| Crystal | Space group | Functional | Calculated band-gap energy [eV] |
|---|---|---|---|
| PbSr4Se5 | I4/m | DFT-LDA | 2.00 |